First-principles data

SnSi3C2Ge2 (Fmm2), neutral C vacancy, 32-atom cell by DFT-r2SCAN (remark: doubtful: the cells may differ in a second way, such as a distortion that only some of them made, so their differences needn't come from the stated change) => maximum displacement of a host atom from its unrelaxed position 0.527 Å
Ca₂PdH₄ (No. 139), neutral interstitial copper (Cuᵢ), 35-atom cell by DFT-r2SCAN => maximum displacement of a host atom from its unrelaxed position 0.813 Å